First-principles data

Task: estimate the r²SCAN result for Y3RhPt2InGe2 [Amm2].
Answer: 400–700 nm absorption cross section per volume of a sphere in water in the small-particle limit 12 μm²/μm³ and 700–1350 nm absorption cross section per volume of a sphere in water in the small-particle limit 5.6 μm²/μm³

Task: estimate the r²SCAN result for LaMgGa6 [Pmm2, No. 25].
Answer: 400–700 nm absorption cross section per volume of a sphere in water in the small-particle limit 9.4 μm²/μm³ and 700–1350 nm absorption cross section per volume of a sphere in water in the small-particle limit 2.4 μm²/μm³

Q: What does r²SCAN give for CaAg3Ge2 [Immm, No. 71]?
A: The 400–700 nm absorption cross section per volume of a sphere in water in the small-particle limit is 17 μm²/μm³ and the 700–1350 nm absorption cross section per volume of a sphere in water in the small-particle limit is 9.3 μm²/μm³.

Task: estimate the r²SCAN result for VPd3Pt2 [Cmmm, No. 65].
Answer: 400–700 nm absorption cross section per volume of a sphere in water in the small-particle limit 10 μm²/μm³ and 700–1350 nm absorption cross section per volume of a sphere in water in the small-particle limit 3.0 μm²/μm³

Q: What does r²SCAN give for Sr2Ca2Pd15 [R-3m, No. 166]?
A: The 400–700 nm absorption cross section per volume of a sphere in water in the small-particle limit is 20 μm²/μm³ and the 700–1350 nm absorption cross section per volume of a sphere in water in the small-particle limit is 5.5 μm²/μm³.

Task: estimate the r²SCAN result for PdPtAgSn [F-43m].
Answer: 400–700 nm absorption cross section per volume of a sphere in water in the small-particle limit 32 μm²/μm³ and 700–1350 nm absorption cross section per volume of a sphere in water in the small-particle limit 3.6 μm²/μm³

Q: What does r²SCAN give for La2Cu3Si5 [Ibam]?
A: The 400–700 nm absorption cross section per volume of a sphere in water in the small-particle limit is 13 μm²/μm³ and the 700–1350 nm absorption cross section per volume of a sphere in water in the small-particle limit is 4.3 μm²/μm³.

Q: What does r²SCAN give for NiCuSi [P63/mmc, No. 194]?
A: The 400–700 nm absorption cross section per volume of a sphere in water in the small-particle limit is 18 μm²/μm³ and the 700–1350 nm absorption cross section per volume of a sphere in water in the small-particle limit is 7.6 μm²/μm³.

Q: What does r²SCAN give for LaNiSi3 [Cmmm, No. 65]?
A: The 400–700 nm absorption cross section per volume of a sphere in water in the small-particle limit is 14 μm²/μm³ and the 700–1350 nm absorption cross section per volume of a sphere in water in the small-particle limit is 4.8 μm²/μm³.

Q: What does r²SCAN give for Sr2MgSn6 [P-3m1]?
A: The 400–700 nm absorption cross section per volume of a sphere in water in the small-particle limit is 12 μm²/μm³ and the 700–1350 nm absorption cross section per volume of a sphere in water in the small-particle limit is 4.4 μm²/μm³.

Q: What does r²SCAN give for LaAg4In2 [I4/mmm, No. 139]?
A: The 400–700 nm absorption cross section per volume of a sphere in water in the small-particle limit is 16 μm²/μm³ and the 700–1350 nm absorption cross section per volume of a sphere in water in the small-particle limit is 4.8 μm²/μm³.

Task: estimate the r²SCAN result for B2 CoGa.
Answer: 400–700 nm absorption cross section per volume of a sphere in water in the small-particle limit 19 μm²/μm³ and 700–1350 nm absorption cross section per volume of a sphere in water in the small-particle limit 6.6 μm²/μm³

Q: What does r2SCAN+rVV10 give for La2Fe2I [P63/mmc, No. 194]?
A: The 400–700 nm absorption cross section per volume of a sphere in water in the small-particle limit is 16 μm²/μm³ and the 700–1350 nm absorption cross section per volume of a sphere in water in the small-particle limit is 4.3 μm²/μm³.

Task: estimate the r²SCAN result for YMgZn11 [C2/m, No. 12].
Answer: 400–700 nm absorption cross section per volume of a sphere in water in the small-particle limit 8.4 μm²/μm³ and 700–1350 nm absorption cross section per volume of a sphere in water in the small-particle limit 3.4 μm²/μm³

Q: What does r²SCAN give for HoHg [Pm-3m, No. 221]?
A: The 400–700 nm absorption cross section per volume of a sphere in water in the small-particle limit is 16 μm²/μm³ and the 700–1350 nm absorption cross section per volume of a sphere in water in the small-particle limit is 7.5 μm²/μm³.

Q: What does r²SCAN give for Sc5CSe5 [C2/m, No. 12]?
A: The 400–700 nm absorption cross section per volume of a sphere in water in the small-particle limit is 7.2 μm²/μm³ and the 700–1350 nm absorption cross section per volume of a sphere in water in the small-particle limit is 3.0 μm²/μm³.